crystal & space group & case & theory & remark & defect formation energy [eV] \\
\hline
orthorhombic RbKAlF5 & Pmmm & neutral point defect V_Al, 32-atom cell, from the pure elements & MACE-MPA-0 (machine-learned potential) & - & 14.60 \\
rhombohedral ordered Ga0.375Al0.625P0.5As0.5 & R3m & neutral point defect Al_Ga (next to 1 As and 3 P), 48-atom cell, from the pure elements & LDA & doubtful: it includes the strain energy of another functional's geometry & -0.42 \\
trigonal Zr2PtS6 & P-3m1 & neutral point defect Zr_Pt, 36-atom cell, from the pure elements & rVV10 & - & -2.78 \\
tetragonal La2TiIr4Ge3 & P-4m2 & neutral point defect H_i, 30-atom cell, from the pure elements & AM05 & doubtful: it includes the strain energy of another functional's geometry & -0.21 \\
tetragonal NaCd2InS4 & I-42m & neutral point defect Na_In, 32-atom cell, from the pure elements & GGA-PBEsol & - & 2.82 \\
tetragonal Rh2PdSb & I4/mmm & neutral point defect V_Rh, 32-atom cell, from the pure elements & PET-OMat-S (machine-learned potential) & - & 0.17 \\
SnSi3C2Ge2 & C2 & neutral Si vacancy (site 2 of 2), 32-atom cell, from the pure elements & r2SCAN+D3(BJ)+SOC & doubtful: it includes the strain energy of another functional's geometry & 3.22 \\
monoclinic Y6GaTe5 & C2/m & neutral point defect V_Te (site 2 of 3), 36-atom cell, from the pure elements & HSE06 & doubtful: it includes the strain energy of another functional's geometry & 4.04 \\
cubic ZrNbCo4 & F-43m & neutral point defect V_Nb, 24-atom cell, from the pure elements & TM & doubtful: it includes the strain energy of another functional's geometry & 1.78 \\
trigonal La9In3N2 & P-3m1 & neutral point defect C_i, 28-atom cell, from the pure elements & r²SCAN & - & -1.47 \\
hexagonal La2PdSi3 & P6/mmm & neutral point defect Pd_La (next to 12 Si), 24-atom cell, from the pure elements & PET-MAD-S 1.6 (machine-learned potential) & - & 2.85 \\
tetragonal Cs3MnCl5 & I4/mcm & neutral point defect V_Cl (next to 6 Cs), 36-atom cell, from the pure elements & SevenNet-0 (machine-learned potential) & - & 1.85 \\
WMo2Se3Te3 & - & neutral Se-on-Te antisite (next to 2 Mo and 1 W) in a sheet, 27-atom cell, from the pure elements & PET-MAD-S 1.6 (machine-learned potential) & - & -0.76 \\
cubic MgNi2Al & Fm-3m & neutral point defect Al_Mg, 32-atom cell, from the pure elements & HSE06 & doubtful: it includes the strain energy of another functional's geometry & -1.24 \\
trigonal HfSn2Pt2S10 & P3m1 & neutral point defect S_Pt (site 2 of 2), 45-atom cell, from the pure elements & rVV10 & - & 2.38 \\
La2Rh4AlGe3 & P-4m2 & neutral Rh vacancy (site 3 of 3), 30-atom cell, from the pure elements & HSE06 & doubtful: it includes the strain energy of another functional's geometry & 1.95 \\
rhombohedral SrB2PbO6 & R-3 & neutral point defect V_O, 40-atom cell, from the pure elements & vdW-DF-cx & doubtful: it includes the strain energy of another functional's geometry & 3.18 \\
cubic TiCo4Cu & F-43m & neutral point defect Co_Ti, 24-atom cell, from the pure elements & r²SCAN & doubtful & 1.85 \\
K3HfTa2O9 & P-3m1 & neutral C interstitial, 45-atom cell, from the pure elements & HSE06 & doubtful: it includes the strain energy of another functional's geometry & -2.57 \\
rhombohedral Ba2Mg3Al & R-3m & neutral point defect V_Mg, 24-atom cell, from the pure elements & HSE06 & doubtful: it includes the strain energy of another functional's geometry & 0.88 \\
tetragonal ordered Hf0.5Zr0.5NbSn & I4mm & neutral point defect V_Hf, 30-atom cell, from the pure elements & r2SCAN+SOC & doubtful: it includes the strain energy of another functional's geometry & 2.83 \\
rhombohedral Co3Cu3S8 & R-3m & neutral point defect Cu_Co, 28-atom cell, from the pure elements & rVV10 & doubtful: it includes the strain energy of another functional's geometry & 1.64 \\
FeIr2 & P21/m & neutral Fe vacancy, 24-atom cell, Ir-rich & GGA-PBEsol & - & 2.06 \\
tetragonal LaRu2GeSi & I4mm & neutral point defect Ge_Si, 25-atom cell, from the pure elements & GGA-PBEsol & - & 0.55 \\